First-principles data

clean Mo(110) surface, C atom (in C3H9Si; bonded to 3 H and Si) of reacted SiMe3Cl (split into C3H9Si (on Mo) and Cl (on Mo)), coverage 0.89 per nm² by PBEsol ΔSCF on r2SCAN+rVV10 geometries (remark: not checked against measurements; other products may be lower) -> C 1s CLS (reference: C bonded to 3 H and Si in gaseous SiMe3Cl, adsorbate-free surface WF added) -1.61 eV
gas-phase reaction HfCpCl3 + Si(OH)(OSiH3)3 → HfCp(OH)Cl2 + SiCl(OSiH3)3, second reactant: a molecular model of a lone silanol; surface modeled: silica by ωB97X-D3(BJ) -> S(products) − S(reactants) at 298 K and 1 bar 4.2 J/(mol K), ΔZPE_rxn -3.6 kJ mol⁻¹
Pca2_1 Hf<sub>0.5</sub>Zr<sub>0.5</sub>O<sub>2</sub>:(Al,Ti) with 12.5% Al and 6.25% Ti on the cation sublattice and 3.12% charge-compensating V_O on the O sublattice, stress-free, one quasi-random Hf13Zr13Al4Ti2O62 cell by r²SCAN (remark: not checked against measurements; the polar phase is strongly distorted; a more distorted form of the stress-free polar phase is lower; uncertain, as one strain is very soft) -> isotropic aggregate bulk modulus, (K<sub>V</sub> + K<sub>R</sub>)/2 129 GPa, VRH shear modulus 68 GPa
wurtzite-type Al<sub>0.75</sub>Sc<sub>0.25</sub>N with calcium substituted on 4.17% and zirconium on 4.17% of the cation sites, stress-free, one quasi-random Al32Sc12Zr2Ca2N48 cell, uniform polarization reversal through the layered hexagonal structure by r2SCAN+rVV10 (remark: not checked against measurements) -> barrier height for polarization switching 102.4 meV per formula unit, reaction energy of polarization switching, E<sub>final</sub> − E<sub>initial</sub>, without dopant rearrangement 19.1 meV per formula unit, c-axis spontaneous polarization, half the polarization change on switching 109.5 μC cm⁻²
amorphous Si3N4 with 4.3 NH2 and 4.3 NH per nm², reaction N-[C4H8O]* + Hf(NEtMe)4 → N-Hf(NEtMe)3* + [C4H8O]NEtMe* (Hf(NEtMe)4 = tetrakis(ethylmethylamido)hafnium) at a full inhibitor layer of butanal (bound by butanal → C4H8O*; 0.9 per nm²), 1.16 nm² cell by rev-vdW-DF2//r2SCAN+rVV10 (remark: not checked against measurements; an unconfirmed saddle; crowded by its periodic images; its edge-sharing tetrahedra may be unusually reactive; one patch of a glass that a learned potential made; the slab has a lower form) -> reaction barrier from the adsorbed state 2.64 eV
clean Si(100)-p(2×2) with buckled dimers, C atom (bonded to 3 F and C) of intact adsorbed CF3COOH, coverage 0.85 per nm² by HSE06 ΔSCF on r2SCAN+rVV10 geometries (remark: at best metastable, as a reacted form is lower; less sure, as electrons probably drifted into a level that the hole pulls down) -> C 1s XPS binding energy referred to the vacuum level of the surface before adsorption and calibrated to a single measured peak 296.96 eV
V<sub>4</sub>P<sub>3</sub> (space group Cmcm) by r2SCAN+rVV10//rev-vdW-DF2 (remark: not checked against measurements) -> formation enthalpy at 298 K including harmonic vibrational contributions, with solid V and black phosphorus as reference states -0.949 eV atom⁻¹
ferroelectric orthorhombic hafnium oxide, Na substituting for Hf by r2SCAN with HSE06 band edges + a polaron self-interaction correction (remark: a charge may not be stable; such peaks were too low in GaN) -> emission peak energy for radiative electron capture in charge state -2 3.31 eV
4H-silicon carbide (space group P6<sub>3</sub>mc), complex formed by a missing Si atom and Cl substituting for C, 4H polytype, charge +2, spin 3/2, on the hexagonal site of Si and the quasi-cubic site of C, about Cs symmetry, nucleus: Si with 4 C at 1.84 to 1.90 Å, 1.84 Å from the atom with the most spin by HSE06 (remark: a state with opposed spins is lower; the ground state is unsure; the isotropic part lacks core polarization) -> ²⁹Si isotropic hf coupling (A<sub>xx</sub> + A<sub>yy</sub> + A<sub>zz</sub>)/3 11.8 MHz, A<sub>dip</sub>(²⁹Si) (A∥ = A<sub>iso</sub> + 2A_dip) 0.29 MHz
attack of H<sub>3</sub>PO<sub>4</sub> on Si(OH)<sub>3</sub>-OHf(OH)<sub>3</sub> (a cluster representing hafnium silicate) that breaks the Si–O bond in water, 3 further explicit waters, etchant at 1 mol/L, associative path by LC-ωPBE-D3(BJ)/SMD//B3LYP-D4 (remark: this method missed its lab check; the metal has fewer neighbors than in many solids, so may react far more easily than its film; the metal may hold too few waters; forms with a further bridge, which can be much lower, were left out) -> ΔG‡ at 25 °C (maximum rise in G from the reactants or any prior minimum) 62.7 kJ mol⁻¹, log₁₀(k<sub>TST</sub>/s⁻¹) per bond (25 °C, [etchant] = 1 M) 1.8
hexagonal wurtzite AlN, (0001) film at +3% biaxial strain by G0W0@r2SCAN on r2SCAN+rVV10 geometries (remark: the same calculation in HSE06 missed its lab check) -> computed band gap E<sub>g</sub> 5.73 eV
aqueous-phase deprotonation step [WO(OH)3(H2O)2] → [WO(OH)4(H2O)]⁻ + H⁺ by PBE0-D3(BJ)/SMD//B3LYP-D4 with no outer waters and a literature proton hydration energy (remark: the same calculation in ωB97M-V/SMD missed its lab check; the method's mean absolute error on like measurements is 4.1 log units) -> ionisation constant pKa at 25 °C 4.4
1,2,4-triazole adsorbed on hydroxylated anatase TiO2(001), with 4.7 terminal OH per nm², coverage 0.78 per nm², intact by r2SCAN+rVV10 (remark: the real surface's reconstruction is left out) -> net charge of the adsorbed species by Bader partitioning 0.10 e, vacuum-level change caused by the adsorbate -0.37 eV
an O vacancy with added 2 H near the interface of amorphous Al2O3 on amorphous InGaZnO4, 0.4 Å into the amorphous Al2O3 from interface 2 by HSE06 (remark: one site in one model; includes a wider rearrangement of the stack; an unsure charge correction; a lower structure may be missing; the passivant doesn't stay bonded at the defect; not checked against measurements) -> binding energy (positive if bound) relative to 2 separate atoms of interstitial H 5.2 Å into the amorphous Al<sub>2</sub>O<sub>3</sub>, Fermi level at the VBM of amorphous InGaZnO<sub>4</sub> 0.06 eV, E<sub>b</sub> (positive = bound) vs. 2 isolated interstitial H atoms 5.2 Å into a-Al<sub>2</sub>O<sub>3</sub>, E<sub>F</sub> at midgap of a-InGaZnO<sub>4</sub> 0.06 eV, energy gained by binding 2 separate interstitial H atoms from 5.2 Å into a-Al<sub>2</sub>O<sub>3</sub> (positive if bound), E<sub>F</sub> at the bottom of the a-InGaZnO<sub>4</sub> conduction band 0.06 eV
a-InGaZnO<sub>4</sub> (low density, 5.53 g/cc), O atom (bonded to 2 In and 2 Zn at 1.90 to 2.21 Å), defect-free, quenched sample 2 by LAK on r2SCAN geometries (remark: such values missed their lab check; a learned potential made the glass) -> oxygen-17 quadrupolar coupling C_Q -1.21 MHz
reaction Ru(CH3)Cp(CO)2* + O* → Ru(cyclo[CCHCHCHCH])(CH3)(CO)2* + OH* on Ru(0001) by harmonic transition-state theory on RPBE//rev-vdW-DF2 -> log10 k<sub>fwd</sub> (s⁻¹ per site, unit coverages) at 200 °C -0.4, log10 k<sub>fwd</sub> (s⁻¹ per site, unit coverages) at 300 °C 1.9, log10 k<sub>fwd</sub> (s⁻¹ per site, unit coverages) at 400 °C 3.6, lg(k<sub>rev</sub>/s⁻¹) at 300 °C, site-normalised, unit coverages -3.5
the reaction Nb(CH3)3Cl2* → Nb(CH3)2Cl2* + CH3* on Si-terminated NbSi2(10-12) by r2SCAN+rVV10//rev-vdW-DF2 (remark: this method puts whole depositions too far uphill; the surface itself rearranges) -> reaction energy with each species adsorbed separately -1.71 eV
NH<sub>3</sub>* + Br* → NH<sub>2</sub>* + HBr* on Si-terminated tetragonal MoSi<sub>2</sub>(112) by harmonic transition-state theory on rev-vdW-DF2 (remark: this method missed its lab check on barriers) -> lg(k<sub>rev</sub>/s⁻¹) at 300 °C, site-normalised, unit coverages 12.2
bare, unpassivated (110) NiAl, surface Ni atom (bonded to 6 Al and 4 Ni; 0.2 Å below the surface's top heavy atom; one of 8 alike) by r2SCAN on r2SCAN+rVV10 geometries -> initial-state Bader charge of Ni (no core hole) -1.72 e, q<sub>Bader</sub>(Ni) with the core hole (hole charge included) -0.91 e
aqueous species C<sub>2</sub>H<sub>6</sub>O<sub>2</sub>, singlet, protonated at alcohol O ×2; ligand, in any protonation state: ethylene glycol by ωB97M-V/SMD//B3LYP-D4 with no outer waters -> minimum donor-atom IAO partial charge -0.66 e, charge of the most positive hydrogen atom in the intrinsic atomic orbital basis 0.400 e
reaction Rh(acac)(CO)2* → Rh(CO)2* + acac* on Si-terminated MnP-type RhSi(011) (axes b < a < c), acac: acetylacetonate by r2SCAN+rVV10//rev-vdW-DF2 (remark: this method puts whole depositions too far uphill) -> reaction energy with each species adsorbed separately -0.94 eV
gaseous SiH(OSiMe3), name: hydrido(trimethylsiloxo)silicon by ωB97M-V//ωB97X-D3(BJ) (remark: not checked against measurements) -> first adiabatic ionization energy 7.97 eV
bare AlAs(110) surface, reaction PH3(g) → PH2* + H* (dissociative adsorption; PH2 goes to the Al atom and H to the As atom) at two bonded surface atoms (bare Al and bare As), 1.36 nm² cell by HSE06-D3(BJ)//r2SCAN+rVV10 (remark: r2SCAN+rVV10 missed its lab check on barriers) -> energy barrier measured from the adsorbed state 1.44 eV, TS energy vs. separated reactants 0.29 eV, reverse barrier 1.09 eV
activated complex of the gas-phase reaction in which SiH<sub>4</sub> silylates Al(CH<sub>3</sub>)<sub>2</sub>Cl to yield Al(SiH<sub>3</sub>)(CH<sub>3</sub>)Cl and CH<sub>4</sub>, singlet path by ωB97X-D3(BJ) -> imag. freq. (abs. value) 1417 cm⁻¹, Al–H bond length (additional bond between the reactants) 1.65 Å, Mayer bond order of the additional Al–H bond between the two reactants 0.30, q<sub>Hirshfeld</sub> (first reactant fragment) 0.00 e
Rh(C<sub>2</sub>H<sub>4</sub>)<sub>2</sub>(acac)(ads) → Rh(C<sub>2</sub>H<sub>4</sub>)<sub>2</sub>(ads) + acac(ads) on Rh(111), acac: acetylacetonate by harmonic transition-state theory on rev-vdW-DF2 (remark: this method missed its lab check on barriers; it probably has a faster way to split) -> log10 k<sub>f</sub>(200 °C) in s⁻¹ 9.1, log10 k<sub>f</sub>(300 °C) in s⁻¹ 9.9, log10 k<sub>f</sub>(400 °C) in s⁻¹ 10.5, lg(k<sub>rev</sub>/s⁻¹) at 300 °C, site-normalised, unit coverages 7.8, log10 of the reactive sticking probability at 300 °C 0.0
gaseous WH5, name: tungsten pentahydride by ωB97X-D3(BJ) -> shortest central atom–ligand distance d(W–H) 1.671 Å, longest centre–ligand distance r<sub>max</sub>(W–H) 1.726 Å, smallest hydrogen–tungsten–hydrogen angle 61 deg, ∠(H–W–H)_max 122 deg
gas-phase reaction InMe2F → InMeF + Me by CCSD(T)//PBE0-D3(BJ) (remark: not checked against measurements) -> bond strength as the dissociation enthalpy at T = 298 K 260.6 kJ mol⁻¹
Si<sub>27</sub>C<sub>18</sub>O<sub>45</sub>H<sub>54</sub> supercell representing low-k OSG (SiCOH) with 2 terminal methyls per 3 Si, one N2 molecule, at one cell's bottleneck, centred 2 Å from the nearest atom of the undisturbed glass, closest contact N to H 2.61 Å by rev-vdW-DF2 on r2SCAN+rVV10 geometries (remark: not checked against measurements; the glass is a bond-switching model; the top is approximate, as no saddle converged) -> activation energy for permeation, from the gas phase to the top of the easiest path through the glass 0.05 eV, diffusion barrier (highest point on the lowest-barrier path through the glass, relative to the lowest-energy site) 0.30 eV
TiSi2 (space group Fddd), (001) surface, axes: 4.8 × 8.3 × 8.5 Å by optB88-vdW//rev-vdW-DF2 (remark: not checked against measurements) -> work function 3.95 eV [measured: TiSi2 (Fddd): work function 3.95 eV]
an interstitial O2 molecule in amorphous In-Zn oxide (In:Zn = 2:1), at a site beside a void where it rests at charge 0 as a triplet O2 molecule, with O bonded to Zn at 2.20 Å, and O bonded to Zn at 2.22 Å by r²SCAN (remark: a learned potential made the glass; not checked against measurements, and a related check on crystals missed; one site in one model; includes a lasting rearrangement of the glass) -> effective correlation energy U 0.08 eV
P on As's site in free-standing monolayer arsenene (buckled honeycomb) by HSE06 (remark: such sites, shapes and spins missed their lab check) -> N_↑ − N_↓ (q = 0) 0.0 Bohr magnetons, nearest-neighbour P–As distance in charge state 0 2.37 Å, Bader charge on P (q = 0) -0.24 e
gas-phase reaction [MgEt2]2 → 2 MgEt2 by ωB97M-V//PBE0-D3(BJ) (remark: not checked against measurements) -> enthalpy change of dissociation at 298 K 108.9 kJ mol⁻¹, Gibbs free energy change of the reaction at 298 K and 1 bar 55 kJ mol⁻¹, Gibbs free energy change of the reaction at 500 K and 1 bar 16 kJ mol⁻¹, Gibbs free energy change of the reaction at 700 K and 1 bar -22 kJ mol⁻¹